| Formula | Case | Method | Remark | Result |
|---|---|---|---|---|
| Ag_i in amorphous HfSiO4 | q = +2, midgap Fermi level, mean over the most stable site in each supercell | DD-PBE0 on r2SCAN geometries | not checked against measurements; a learned potential made the glass | insertion energy relative to an isolated Ag atom 0.25 eV |
| amorphous indium-gallium oxide (2:1 In:Ga) | Ga atom (bonded to 5 O at 1.84 to 2.05 Å), defect-free, melt-quenched sample 8 | HSE06 on r2SCAN geometries | such values missed their lab check; a learned potential made the glass | ⁷¹Ga C_Q -11.4 MHz |
| hydroxylated α-cristobalite SiO2(101) (single silanols, 4.9 OH/nm²) | band of the bend of OH bonded to Si (mixed with the Si-O stretch of OH bonded to Si; motion of the slab's own bonds; the 3rd highest in wavenumber of 3 such; 2 modes per cell) at the reacting site before the step Zr-O-H* + HfCl4 → Zr-O-HfCl3* + HCl (earlier: ZrCl4 binds at O-H and loses Cl as HCl, then H2O replaces the grafted group's Cl with OH, releasing HCl (three times)), simulation cell of 1.6 nm² | r2SCAN+rVV10 | - | participation of the named motion in the band 53 % |
| polar orthorhombic (Pca21) Hf0.25Zr0.75O2 with Ca on 6.25% of the cation sites and compensating vacancies on 3.12% of the O sites | stress-free, one quasi-random Zr23Hf7Ca2O62 cell | r²SCAN | - | mean static relative permittivity at constant strain 24.7; εa at fixed strain (static, long axis) 21.3; clamped static relative permittivity along b 25.3; static dielectric constant along the polar c axis at fixed strain 27.5 |
| amorphous In-Ga-Zn oxide (In:Ga:Zn = 3:1:1) | In atom (bonded to 5 O; 2.57 Å from the defect) at interstitial H (charge -1; as a hydroxyl; nearest metals Ga at 2.5 Å, In at 2.6 Å, In at 2.7 Å, Zn at 2.8 Å and In at 2.8 Å) | r²SCAN | not checked against measurements; a learned potential made the glass; it may ionize in a larger cell; metals trap two of the electrons, and in HSE06 such forms are almost never as stable as charge +1; without the cell's charged background, about 0.2 eV higher per unit of positive charge; with the core hole its sign may differ | initial-state indium 1s core-electron binding energy minus its mean value in the film without defects 0.36 eV; initial-state indium 1s core-electron binding energy minus that of the same atom without the defect -0.02 eV |
| one adsorbed Al atom on a (111)-oriented Au substrate compressed by 3% along both in-plane directions | - | transition-state theory on r2SCAN+rVV10 | not checked against measurements; the prefactor is assumed, and may be tenfold off | exchange frequency per pathway with a surface atom at 25 °C 3.2e+07 s⁻¹; exchange frequency per pathway with a surface atom at 100 °C 3.3e+08 s⁻¹; exchange frequency per pathway with a surface atom at 250 °C 4.8e+09 s⁻¹; exchange frequency per pathway with a surface atom at 400 °C 2.1e+10 s⁻¹ |
| isolated Al adatom on Ti(0001) under 3% biaxial tensile strain | - | transition-state theory on RPBE with PBEsol's prefactor | not checked against measurements; only a scale, as the barrier is under 3 kT | jump rate per path along the easiest diffusion direction at 250 °C 3.8e+11 s⁻¹; jump rate per path along the easiest diffusion direction at 400 °C 6.6e+11 s⁻¹ |
| amorphous In-Zn oxide (In:Zn = 1:2) | O atom (neighbours Zn at 2.03 Å (which has 5 O), In at 2.14 Å (6 O), Zn at 2.15 Å (4 O), In at 2.19 Å (5 O)), defect-free, quenched sample 4, 1 eV broadening, energy scale calibrated to ZnO's measured peak | r2SCAN with a full core hole | such values missed their lab check; a learned potential made the glass | leading-edge position of the O K-edge XAS at σ_abs = 0.25 Mb 531.48 eV; absorption-weighted mean photon energy ⟨E⟩ at the O K edge from 528 to 548 eV 538.38 eV; X-ray absorption peak energy Ep (O K edge, 1st of 2 peaks) 533.8 eV; energy of the 2nd of 2 peaks in the O K-edge XANES 539.3 eV |
| Ru segregated to a substitutional site at the Σ5 (310)[001] STGB in fcc Cu | 0 K tensile test normal to the grain boundary with no lateral cell relaxation, one Ru atom for every 0.20 nm² of boundary, 40-site bicrystal model measuring 3.6 Å in its narrowest direction with a boundary every 12 Å, original gauge length for strain taken as the clean bicrystal's length | r²SCAN | not fully relaxed | maximum void radius (center to nearest nucleus) at 24% strain 2.9 Å; peak sideways sliding between neighbouring atoms at ε = 24% 2.9 Å |
| m-ZrO2 | manganese atom occupying a zirconium lattice site, charge 0, spin 3/2, about C1 symmetry, nucleus: Zr with 7 O at 2.04 to 2.26 Å, 3.12 Å from the atom with the most spin | HSE06 | hardly checked against measurements for such a metal; the isotropic part is numerically unsure by about 3 MHz; the isotropic part lacks core polarization | smallest-magnitude principal value of the ⁹¹Zr hyperfine tensor -4.64 MHz; intermediate-magnitude principal value of the ⁹¹Zr hyperfine tensor -5.30 MHz; largest-magnitude principal value of the ⁹¹Zr hyperfine tensor -7.02 MHz |
| N-on-O substitution close to the Al2O3/GaN(0001) heterointerface | depth 1.1 Å in the amorphous Al2O3 from interface 1 (Ga-polar (0001) GaN/a-Al2O3), site with 2 Al and 1 Ga neighbours | HISS | one site in one model; a metastable level in HSE06; includes a wider rearrangement of the stack; its depth differs with its charge; the same calculation in HSE06 missed its lab check | thermodynamic charge transition level ε(+2/+1) referenced to the GaN valence band maximum 1.42 eV |
| bare Rh(111) | surface Rh atom (bonded to 9 Rh, and to Cl and W of the adsorbate; 0.2 Å above the adsorbate-free surface's top heavy atom; one of 2 alike) beside intact adsorbed WCl5, coverage 1.01 per nm² | r2SCAN ΔSCF on r2SCAN+rVV10 geometries | its lab check passed, but had no case like this; includes a rearrangement of the slab; may be in another magnetic state; at best metastable, as a reacted form is lower | EB(Rh 3d5/2) (EF = 0, calibrated to one experimental line) 306.89 eV; Rh 3d5/2 chemical shift referenced to the substrate's own Rh 3d5/2 line -0.33 eV; initial-state part of BE(Rh 3d5/2) − BE(substrate Rh 3d5/2) -0.23 eV; final-state component of the Rh 3d5/2 CLS (referenced to the substrate line) -0.10 eV |
| bare hexagonal La2O3(0001) | ordered monolayer of the amine C4H11N (R-NH2 → RNH2*, R = butyl), 2-molecule cell, 3.74 molecules/nm² | rev-vdW-DF2 | this kind of calculation missed its lab check; such changes were mostly too negative | ΔΦ (vacuum level shift, no band bending) -1.20 eV |
| Si–N bond-breaking reaction between HF and Si(NHSiH3)F2-NHSiH3 (silicon nitride in the cluster approximation) under aqueous conditions | 3 additional explicit water molecules, 1 M etchant, associative mechanism | LC-ωPBE-D3(BJ)/SMD//B3LYP-D4 | this method missed its lab check | G_rel of the 3rd TS (Si-O bond-forming step, T = 25 °C, zero at separated reactants) 15.8 kJ/mol; ΔG(INT3, adduct) vs. separated reactants at 25 °C -4.2 kJ/mol |
| AlN | nitrogen-nitrogen pair (N_i–N_i), charge +1, spin 1/2, about C1 symmetry, nucleus: N with 1 N at 1.39 Å and 3 Al at 1.88 to 1.97 Å, 2.38 Å from the atom with the most spin | r2SCAN on HSE06 geometries | - | quadrupolar coupling constant CQ for nitrogen-14 5.29 MHz; integrated spin magnetization in the atom's Voronoi volume 0.058 electrons |
| Al(dmap)(CH3) adsorbed on Al-terminated NiAl(100) | dmap: 1-dimethylamino-2-propoxide | optB88-vdW//rev-vdW-DF2 | the same calculation in rev-vdW-DF2 missed its lab check; some starts fell apart, so it may be short-lived | formation energy referenced to solid Al and gas-phase CH4, H2O, NH3 and H2 1.43 eV |